| Compound | Space group | Case | Functional | Remark | Result |
|---|---|---|---|---|---|
| Na6CdGe2(010) slab | C2/m | 5.2 Å thick film | PBEsol | - | electron work function 2.40 eV |
| VIr2Se6 | C2/m | - | SevenNet-0 (machine-learned potential) | - | Debye temperature derived from elastic moduli 229.8 K |
| TiPt2 | - | (010) film, about 8 Å thick | HSE06 | - | electron work function 4.53 eV |
| Li4Tl2Al2Se5S3 | P1 | - | HSE06 | doubtful: it includes the strain energy of another functional's geometry | alloy formation enthalpy from the I-4 parent compounds Li2TlAlSe4 and Li2TlAlS4 4.382 meV atom⁻¹ |
| RuRhNi2Al4 | P4/mmm | Co on the Ru site (Co_Ru), 1 out of 4 | r²SCAN | - | energy of substitution 0.51 eV |
| Cs2InCrI5Cl | I4mm | - | HSE06 | not the ground state | calculated electronic band gap 1.18 eV |
| Ba2VN3 | Cmcm | C on the N site (C_N) (6-fold site), 1 out of 18 | r2SCAN+rVV10 | - | cell spin magnetic moment 1 Bohr magnetons; largest local spin magnetic moment μ_spin 0.363 Bohr magnetons |
| Pt4Ni4Ga | - | (100)-cut slab, film thickness ~8 Å, plane indexed on the ordered lattice, Au replacing the outermost Ni atoms | PBEsol | - | electron work function 5.20 eV |
| WMo2Se2Te4 | P-6m2 | Bi substituting for Te (site 2 of 2), 1 in 16 | r2SCAN+rVV10 | - | cell parameter a 3.444 Å; lattice parameter c 21.64 Å; mean dopant–neighbour distance over the 3 closest atoms 2.862 Å; relative change in mean atomic volume 0.104 % |
| Ti3Ir2Sn3 | P-62m | Nb on the Ti site (Nb_Ti), 1 out of 9 | SCAN+rVV10 | - | D(E) averaged from about 0.4 eV below to about 0.4 eV above E_F 0.656 states/eV per atom |
| CsZn4P3 | P4/mmm | Sr substituting for Cs, 1 in 4 | HSE06 | doubtful: it includes the strain energy of another functional's geometry | energy of substitution 0.18 eV |
| YCu3P2 | P-1 | neutral Cu self-interstitial (Cu_i), 24-atom supercell, referenced to the pure elements | optPBE-vdW | doubtful: it includes the strain energy of another functional's geometry | E_form 2.72 eV |
| chalcopyrite CuAlTe2 | - | Fe on the Cu site (Fe_Cu), 1 out of 8 | MACE-MPA-0 (machine-learned potential) | - | energy of substitution 1.25 eV |
| Ni2Zn2Ge | - | (10-10)-cut slab, film thickness ~14 Å, plane indexed on the ordered lattice, Pt replacing the outermost Ni atoms | PBEsol | - | calculated electronic band gap 0.00 eV |
| SrPtH4(001) slab | Immm | 7.0 Å thick film | HSEsol | - | conduction band minimum below the vacuum level 3.88 eV |
| K4ZnAsP | R3m | - | revTPSS | - | volume 35.3 Å^3/atom |
| Co2PdCuO | P4/mmm | - | PBEsol+SOC | doubtful: the cell and its end members may not have kept one structure | alloy formation enthalpy from the Pm-3m parent compounds Pd3CuO and Co3CuO 25.79 meV atom⁻¹ |
| Ni2InO4 | I4_1/amd | Mg on the Ni site (Mg_Ni), 1 out of 8 | HSE06 | doubtful: the cell isn't fully relaxed | energy of substitution -3.81 eV |
| Be4B | P4/nmm | neutral B-site vacancy (V_B), cell size N_atoms = 40 | r²SCAN | - | D(E) averaged from about 0.4 eV below to about 0.4 eV above E_F 0.122 states/eV per atom |
| TaMo6(100) slab | I4/mmm | 7.9 Å thick film | SevenNet-0 (machine-learned potential) | - | surface energy σ 3.05 J m⁻² |
| Y5PdCu4 | P4/mmm | - | PET-OMAD-S (machine-learned potential) | - | volume 20.2 Å^3/atom |
| Ag4In4Te7Se | P1 | - | MACE-MPA-0 (machine-learned potential) | - | E_form -0.30 eV/atom |
| RhPd4Zn5 | P4/mmm | Cd on the Zn site (Cd_Zn) (site 1 of 3), 1 out of 20 | HSE12s | - | D(E) averaged from about 0.4 eV below to about 0.4 eV above E_F 0.206 states/eV per atom |
| In3AlP4 | R-3m | - | PET-OMAD-S (machine-learned potential) | - | volume 19.2 Å^3/atom |